Simulation summary

crystal  system  functional  remark  result
amorphous SiO2 with 4.1×10¹⁴ OH/cm²  MoO2Cl2 adsorbed on a full inhibitor layer of hexamethyldisilazane (bound by SiMe3(NHSiMe3) + H* → SiC3H9* + SiC3H11N; 2.8 per nm²), less one molecule per cell,, 1.45 nm² cell, gas at 10 Pa  transition-state theory on HSE06-D3(BJ)//r2SCAN+rVV10  not checked against measurements; one patch of a glass that a learned potential made; the slab has a lower form; with estimated vibrations  log10(equilibrium coverage) of the molecularly adsorbed species at 400 °C, as a fraction of sites and with reactions neglected -8.4
H interstitial defect in a low-density amorphous InGaZnO4 network (5.24 g cm⁻³)  168-atom sample no. 2  r2SCAN  a learned potential made the glass; not checked against measurements  mean ΔE over all O sites (reference: most stable form found), charge +1 0.70 eV; site-to-site energy standard deviation over all O sites, charge +1 0.34 eV